Zr2SeTe3 in P3m1 | r2SCAN | density of states within about 0.4 eV of the Fermi level: 0.295 states/eV per atom